DFT results

| formula | space group | system | method | remark | result |
|---|---|---|---|---|---|
| La3Au2Si4 | C2/m | - | DFT-HSE06 | doubtful: it includes the strain energy of another functional's geometry | E_f -0.92 eV per atom |
| Ag2SiTe3 | Cmc21 | - | DFT-PBEsol | - | transverse elastic wave velocity in the polycrystal 1.625 km/s; Debye temperature ΘD from the average sound velocity 176.4 K |
| Y₄RuCu₃ intermetallic | - | (110) thin film, about 7 Å thick, with manganese in place of the outermost copper | DFT-PBEsol | - | mean NN distance 2.868 Å; vertical height h between the lowest and highest atoms 4.905 Å; distance from a substituted site to the nearest host atom in the film 2.776 Å |
| Cd₃Zn₅S₅Se₃ | Cm, monoclinic | neutral Zn monovacancy (site 4 of 5), 32-atom supercell | HISS | doubtful: the moment doesn't fit the electron count, so bands are partly filled on this k-mesh | calculated max. energy gap near EF 2.182 eV; calculated HOMO-LUMO gap 0.000 eV; M_tot per cell 1.5 μB; maximum local spin moment 0.318 μB |